r2SCAN run on NbPdAu (Pnma) finished: heat of formation = -0.34 eV per atom
r2SCAN run on Ni6Zn5Ge (Immm) finished: ε″ (interband, 3 eV) = 7.5, ε″ (interband, 5 eV) = 8.6
HSE06 run on ordered Hf0.5Ti0.5CoBi (Pm) finished: calculated minimum direct band gap = 1.17 eV, calculated band-gap energy (incl. SOC) = 1.13 eV, calculated lowest direct bandgap including spin-orbit interaction = 1.14 eV
r2SCAN+U run on SrTi3(BO3)4 (C2) finished: logarithmic derivative of the magnetic moment with respect to volume = 0.18, K = 144 GPa
r2SCAN run on Mn3Pt12In (P4/mmm) finished: g(EF) = 0.75 per eV per atom
r2SCAN run on Co8Rh (I4/mmm) finished: saturation magnetization = 1.83 T, spin polarization at EF = -61 %
r2SCAN run on Pt5Cu2Si (Pbam) finished: (ρλ)_max (worst transport axis) = 15.7 ×10⁻¹⁶ Ω m²
r2SCAN+rVV10 run on C2H6AlCl3Te (Pbcm) finished: me* = 1.10 m₀
r2SCAN+rVV10 run on KCu2HfBr8 (P-1) finished: hole effective mass at 4° from the c axis = 3.6 m₀, mh at 24° to [100] = 14 m₀, hole effective mass at 23° from the normal to the ac plane = 17 m₀
r2SCAN run on Ba3Ti4Nb4O21 (C2/c) finished: electron effective mass along a direction 4° from [001] = 0.64 m₀, electron effective mass along the b axis = 0.92 m₀, electron effective mass at 4° from the normal to the bc plane = 0.96 m₀
r2SCAN+rVV10 run on Sr6IrAu (C2/m) (remark: metallic, and in good metals electrons carry most of the heat) finished: B/G ratio = 1.75, P-wave velocity VP = 2.66 km s⁻¹, sound velocity vT (shear mode) = 1.52 km s⁻¹, Debye velocity = 1.69 km s⁻¹, θD = 143 K, κL,min = 0.26 W/m-K
r2SCAN run on ordered Sr2Ge0.5Si0.5 (R-3m) finished: EFG tensor eigenvalue Vzz for Ge = 0.012 ×10²¹ V/m², Ge-site field-gradient asymmetry parameter = 0.00, absolute value of eQV_zz/h at the germanium nucleus = 0.059 MHz, highest NQR transition frequency for Ge = 0.010 MHz, EFG tensor eigenvalue Vzz for Si = -0.005 ×10²¹ V/m², Si-site field-gradient asymmetry parameter = 0.00